Simulation summary

compound & space group & functional & remark & result \\
\hline
Ni$_{3}$Nb$_{2}$S$_{8}$ & Pbam, orthorhombic & an independent-particle absorption spectrum (r²SCAN, shifted to HSE06's gap) & by direct transitions alone, 0.24 eV above the indirect gap & photon energy at which the absorption coefficient reaches 1 μm⁻¹ 1.07 eV \\
BiAcBr$_{6}$ & P-6, hexagonal & r²SCAN, of the electrons alone & - & refractive index anisotropy (Δn) 0.198; refractive index (RI) 2.282 \\